Simulation summary

[DFT-PBEsol] trigonal Zn3SeTe2 in #156, neutral O_i defect, 36-atom cell: calculated widest gap near the Fermi level = 0.670 eV, calculated gap between filled and empty levels = 0.670 eV
[DFT-HSE06] hexagonal La2O3 in P-3m1, (001) surface, 6.0 Å film: ionization energy = 6.51 eV
[PET-OMat-S (machine-learned potential)] TaWS4 in C2/m (remark: doubtful: it includes the strain energy of another functional's geometry): formation energy = -0.92 eV per atom
[DFT-PBE] monoclinic ZrTi5N6(010) surface in #12, 4.6 Å film: mean distance to the nearest neighbour = 2.082 Å, distance between the film's outermost nuclei = 3.043 Å, shortest distance between two atoms = 2.038 Å